Computed values

r²SCAN gives CdGa2 [#141] a DOS within ~0.4 eV of E_F of 0.375 states/eV per atom and an ω_max(Γ) of the simulation cell of 225.3 cm⁻¹.